We ran r2SCAN meta-GGA on VAgCaO₄ (Pnma) (for T = 300 K) and found that its frequency below which heat is carried (50%) is 68 cm-1 and its frequency below which heat is carried (90%) is 251 cm-1.
When Ba2CuTeO6 (I4/mmm) is calculated with r2SCAN meta-GGA, the vibrational free energy (50 K) is 54 meV/atom, the vibrational free energy (100 K) is 52 meV/atom, the vibrational free energy (200 K) is 40 meV/atom, the vibrational free energy (298 K) is 19 meV/atom, the vibrational free energy (600 K) is -84 meV/atom and the vibrational free energy (1000 K) is -277 meV/atom.
When MnNiMg₁₄O₁₆ (Pmmm) (for T = 300 K) is calculated with r²SCAN+U, the cubic forces at classical thermal displacements percent of harmonic is 13 and the four phonon percent of heat carrying phonons scattering is 4.
When KAl2(PO4)2(OH)·4H2O (Pba2) is calculated with r2SCAN meta-GGA (remark: signs depend on the cell's orientation), the second-harmonic coefficient (d32) is 0.53 pm/V, the second-harmonic coefficient (d31) is 0.34 pm/V and the second-harmonic coefficient (d33) is -0.09 pm/V.
We ran r2SCAN meta-GGA on Cd₄MgO₅ (I4/m) and found that its highest phonon frequency is 520 cm-1, its highest longitudinal phonon frequency at gamma is 520 cm-1, its mean phonon frequency is 251 cm-1, its Debye temperature of the mean phonon frequency is 482 K, its widest phonon gap is 19 cm-1 and its zero point energy is 46.7 meV/atom.
We ran r²SCAN+rVV10 on MnBa₂TeSe₂ (Pnma) (for T = 300 K) and found that its lattice thermal conductivity is 1.7 W/(m K), its isotopically pure lattice thermal conductivity is 1.7 W/(m K), its lattice thermal conductivity in 100 nm grains is 1.3 W/(m K), its lattice thermal diffusivity is 1.3 mm²/s, its isochoric heat capacity is 1.26 MJ/(m³ K) and its heat capacity weighted anharmonic linewidth percent of frequency is 1.3.
We ran r²SCAN with spin–orbit coupling on electrons in In2Si2O7 (C2/m) and found that its highest power factor over relaxation time (300 K) is 2.6 ×10¹⁰ W/(m K² s), its highest power factor over relaxation time (600 K) is 7.1 ×10¹⁰ W/(m K² s) and its highest power factor over relaxation time (900 K) is 13 ×10¹⁰ W/(m K² s).
We ran r2SCAN meta-GGA on YSiF₇ (P2₁) and found that its highest mode slope is 5.2 cm-1/GPa, its highest mode Gruneisen parameter is 0.47 and its bulk modulus is 67 GPa.
We ran r2SCAN meta-GGA on ZrPdF₆ (R3̄) and found that its highest phonon frequency is 633 cm-1, its highest longitudinal phonon frequency at gamma is 633 cm-1, its mean phonon frequency is 257 cm-1, its Debye temperature of the mean phonon frequency is 494 K, its widest phonon gap is 143 cm-1 and its zero point energy is 47.9 meV/atom.
We ran r2SCAN meta-GGA on Mg₃SeS₂ (Cc) (remark: signs depend on the cell's orientation) and found that its piezoelectric stress coefficient (e11) is 0.22 C/m², its piezoelectric stress coefficient (e12) is -0.23 C/m², its piezoelectric stress coefficient (e13) is 0.00 C/m², its piezoelectric stress coefficient (e15) is 0.16 C/m², its piezoelectric stress coefficient (e24) is 0.16 C/m² and its piezoelectric stress coefficient (e26) is -0.23 C/m².
We ran r2SCAN meta-GGA on MnY₆Si₂S₁₄ (P3) and found that its isochoric specific heat at 298 K is 0.467 J/(g K).
When holes in Ga3BN4 (Cm) is calculated with r²SCAN with spin–orbit coupling, the Seebeck coefficient at 300 K (doping 1e+18 per cm³) is 498 μV/K, the Seebeck coefficient at 300 K (doping 1e+19 per cm³) is 303 μV/K, the Seebeck coefficient at 300 K (doping 1e+20 per cm³) is 128 μV/K and the Seebeck coefficient at 300 K (doping 1e+21 per cm³) is 57 μV/K.
We ran r²SCAN and r²SCAN+rVV10 on C₂₄H₂₀BRb (I4̄2m) (remark: signs depend on the cell's orientation) and found that its Pockels coefficient (r41) is -0.43 pm/V and its Pockels coefficient (r63) is -0.30 pm/V.
When Gd2ZnO4 (C2/m) is calculated with r²SCAN and HSE06, the strongest infrared line is 210 cm-1, the strongest infrared line's intensity is 942 km/mol, the total infrared intensity is 4896 km/mol and the highest polar longitudinal frequency is 740 cm-1.
We ran r2SCAN meta-GGA on Sn₂Ru₃Nb₂ (R3m) (for T = 600 K) and found that its frequency below which heat is carried in 100 nm grains (50%) is 87 cm-1 and its frequency below which heat is carried in 100 nm grains (90%) is 187 cm-1.
We ran r2SCAN meta-GGA on Ti₄BaO₉ (Pmmn) and found that its electronic permittivity is 5.21, its ionic permittivity is 40.9, its refractive index is 2.28, its birefringence is 0.070, its reflectance below the gap is 0.153 and its electronic polarisability is 24.3 Å³ per formula unit. In the lab, it shows a refractive index of 2.44 (orthorhombic, at 589 nm, greatest principal value).
When HgMgTe₂ (P4̄m2) is calculated with r²SCAN+rVV10, the theoretical least direct gap with spin-orbit coupling is 0.78 eV.
We ran r²SCAN+U on In₂NiGeO₆ (R3) and found that its rms displacement along one axis at 0 K (Ni) is 0.039 Å, its rms displacement along one axis at 0 K (In) is 0.032 Å, its rms displacement along one axis at 0 K (Ge) is 0.033 Å and its rms displacement along one axis at 0 K (O) is 0.052 Å.
When Ga₂MgTe₄ (P4̄2m) (for T = 300 K) is calculated with r²SCAN+rVV10, the frequency below which heat is carried in 100 nm grains (50%) is 43 cm-1 and the frequency below which heat is carried in 100 nm grains (90%) is 89 cm-1.
We ran r²SCAN+rVV10 on NaB(OH)4 (P21/c) and found that its vibrational free energy (50 K) is 184 meV/atom, its vibrational free energy (100 K) is 183 meV/atom, its vibrational free energy (200 K) is 177 meV/atom, its vibrational free energy (298 K) is 167 meV/atom, its vibrational free energy (600 K) is 114 meV/atom and its vibrational free energy (1000 K) is 0.0 meV/atom.
We ran r2SCAN meta-GGA on ScSrPO (Pmc2₁) and found that its mean longitudinal polar phonon is 46 meV.
We ran r²SCAN with spin–orbit coupling on Ag₅PTe₂S₄ (Amm2) (remark: The undoped crystal's own electrons and holes change the coefficient by 10 μV/K or more up to 10²⁰ per cm³ at 300 K, up to 10²¹ at 600 K and up to 10²¹ at 900 K, and the second set's often at heavier doping and lower temperature too. Those values, of which some even have their sign reversed, hang on the overlap, and on giving electrons and holes the same relaxation time. r2SCAN can close a real gap. HSE06 gives these bands a gap of 0.16 eV) and found that its undoped Seebeck coefficient (300 K) is -133 μV/K, its undoped Seebeck coefficient (600 K) is -92 μV/K and its undoped Seebeck coefficient (900 K) is -60 μV/K.
We ran r2SCAN meta-GGA on Y2Te4O11 (C2/c) and found that its theoretical band gap is 3.8 eV.
We ran r²SCAN+U on CoTmO₃ (Pnma) and found that its mean phonon frequency (Tm) is 141 cm-1, its mean phonon frequency (Co) is 333 cm-1 and its mean phonon frequency (O) is 483 cm-1.